DFT results

compound & symmetry & theory & result \\
\hline
BaCuSn & P6$_{3}$/mmc & PBE & crystal density 5.77 g/cm3; signed distance to the hull of all other phases (positive above) 95 meV per atom; cohesion energy 3.24 eV per atom; electronic density of states at the Fermi level N(E$_{F}$) 0.88 per eV per atom \\
CuAlGe$_{2}$As$_{4}$ & I$\bar{4}$2m & r2SCAN & magnetic moment 0.00 μB/atom \\
Na$_{5}$Al$_{3}$Cr$_{2}$O$_{10}$ & P$\bar{1}$ & r2SCAN+U & computed min. direct gap 3.98 eV \\
Ba$_{3}$In$_{2}$O$_{5}$Cl$_{2}$ & I4/mmm & DD-r2SCANH with spin-orbit coupling & computed energy gap 4.12 eV \\